DFT results

Within DFT-r2SCAN, Ta substituting for Pt (4-fold site) in Pt2Si in P31m (1 in 18) is found to have a density of states N(E) averaged over approximately EF ± 0.4 eV of 0.304 states/eV per atom.
intermetallic ScHfIr2 in P4/mmm, no. 123 was studied in r2SCAN-L (remark: doubtful), where its density of states N(E) averaged over approximately EF ± 0.4 eV equals 0.510 states/eV per atom.
Within MS1, a Mo_V center (next to 12 V and 2 Zn) in intermetallic V8Zn in I4/mmm, no. 139 (1 of 24 replaced) is found to have a density of states N(E) averaged over approximately EF ± 0.4 eV of 1.205 states/eV per atom.
Within r2SCAN-L, Ti3Mo3Ru7 in R3m is found to have a density of states N(E) averaged over approximately EF ± 0.4 eV of 1.242 states/eV per atom.
A Mn_Ge center in β-MoGe2 in I4/mmm, no. 139 (x_Mn = 5.56%) was studied in DFT-PBEsol, where its density of states N(E) averaged over approximately EF ± 0.4 eV equals 0.324 states/eV per atom, its spin polarization P close to the Fermi level equals 20.42 %, its net spin magnetic moment per cell equals 3.615 μB and its maximum spin magnetic moment on a single atom equals 3.386 μB.
Within r2SCAN-L, Na substituting for Ta in D022 TaAl3 in I4/mmm (1 in 9) is found to have a density of states N(E) averaged over approximately EF ± 0.4 eV of 0.211 states/eV per atom.
Within r2SCAN+SOC, a P_Ge center (site 2 of 6) in Ge6Si5C in Pm, no. 6 (1 of 12 replaced) is found to have a density of states N(E) averaged over approximately EF ± 0.4 eV of 0.128 states/eV per atom.
PtCu6Zn in P4/mmm was studied in DFT-HSE06, where its density of states N(E) averaged over approximately EF ± 0.4 eV equals 0.225 states/eV per atom.
Li substituting for Pd in Pd2B in Pnnm (1 in 16) was studied in r2SCAN+SOC, where its density of states N(E) averaged over approximately EF ± 0.4 eV equals 0.251 states/eV per atom.
La2Pt3AuSi4 (lanthanum platinum gold silicide) in P-4m2, no. 115 was studied in DFT-PBEsol, where its density of states N(E) averaged over approximately EF ± 0.4 eV equals 0.440 states/eV per atom.
A Sn_Sb center (4-fold site) in BaPdAgSb2 (barium palladium silver antimonide) in Cmme, no. 67 (1 of 12 replaced) was studied in DFT-HSE06, where its density of states N(E) averaged over approximately EF ± 0.4 eV equals 0.316 states/eV per atom.
Within DFT-r2SCAN, a neutral V_N center (next to 3 Ge and 1 In) in Zn3In2Ge3N8 in Cmm2, no. 35 (supercell size: 32 atoms) is found to have a density of states N(E) averaged over approximately EF ± 0.4 eV of 0.139 states/eV per atom.
A Zn_Si center in MoNi2Si2 (molybdenum nickel silicide) in P4/mbm, no. 127 (1 of 12 replaced) was studied in DFT-HSE06, where its density of states N(E) averaged over approximately EF ± 0.4 eV equals 0.269 states/eV per atom.
CaAg2Si2 (calcium silver silicide) in Fmmm, no. 69 was studied in DFT-HSE06, where its density of states N(E) averaged over approximately EF ± 0.4 eV equals 0.241 states/eV per atom.
Within DFT (LDA), a neutral V_Zn center in intermetallic CrCo2Zn2 in I4/mmm, no. 139 (supercell size: 25 atoms) is found to have a density of states N(E) averaged over approximately EF ± 0.4 eV of 0.846 states/eV per atom.
A Zr_Sc center in intermetallic Sc3RhPt3 in R-3, no. 148 (x_Zr = 8.33%) was studied in DFT-PBEsol, where its density of states N(E) averaged over approximately EF ± 0.4 eV equals 0.516 states/eV per atom.
An Al_B center in hexagonal VB2 (1 of 16 replaced) was studied in r2SCAN+SOC, where its density of states N(E) averaged over approximately EF ± 0.4 eV equals 0.385 states/eV per atom.
A Ta_Ti center in WTiC2 (tungsten titanium carbide) in Pmm2, no. 25 (1 of 8 replaced) was studied in HSE12s, where its density of states N(E) averaged over approximately EF ± 0.4 eV equals 0.425 states/eV per atom.
Within vdW-DF2, a Li_Ni center in intermetallic ScMnNi4 in F-43m, no. 216 (1 of 16 replaced) is found to have a density of states N(E) averaged over approximately EF ± 0.4 eV of 0.876 states/eV per atom, a spin polarization P close to the Fermi level of -32.00 %, a net spin magnetic moment per cell of 19.86 μB and a maximum spin magnetic moment on a single atom of 3.608 μB.
Within DFT-r2SCAN, a substitutional vanadium impurity at the Mo site in intermetallic MoCo4Pt in F-43m, no. 216 (1 of 4 replaced) (remark: doubtful) is found to have a density of states N(E) averaged over approximately EF ± 0.4 eV of 0.973 states/eV per atom, a spin polarization P close to the Fermi level of -50.96 %, a net spin magnetic moment per cell of 23.71 μB and a maximum spin magnetic moment on a single atom of 1.944 μB.
Within AM05+U, a F_O center (2-fold site) in Ba5V5O14 (barium vanadium oxide) in P-3m1, no. 164 (1 of 14 replaced) is found to have a density of states N(E) averaged over approximately EF ± 0.4 eV of 0.204 states/eV per atom, a spin polarization P close to the Fermi level of 99.93 %, a net spin magnetic moment per cell of 8.003 μB and a maximum spin magnetic moment on a single atom of 2.222 μB.
Within optB88-vdW, intermetallic Y2Ir3Ga in R-3m, no. 166 is found to have a density of states N(E) averaged over approximately EF ± 0.4 eV of 0.621 states/eV per atom.
Within DFT-PBEsol, intermetallic Ta2Ni3PdAu2 in C222, no. 21 is found to have a density of states N(E) averaged over approximately EF ± 0.4 eV of 0.722 states/eV per atom, an isotropic shear modulus μ (Hill approximation) of 69.45 GPa, a polycrystalline Young's modulus (Hill) of 189.4 GPa, a maximum zone-centre vibrational frequency of the computational cell of 221.7 cm-1, an energy of mixing ΔE_mix (reference states: TaPd2Au and TaNi2Au, both in space group I4/mmm) of 27.93 meV per atom and a ν_VRH of 0.363.
Within DFT-r2SCAN, a neutral V_Sr center in SrMnP (strontium manganese phosphide) in P4/nmm, no. 129 (supercell size: 24 atoms) is found to have a density of states N(E) averaged over approximately EF ± 0.4 eV of 0.523 states/eV per atom, a spin polarization P close to the Fermi level of -25.58 %, a net spin magnetic moment per cell of 14.9 μB and a maximum spin magnetic moment on a single atom of 2.037 μB.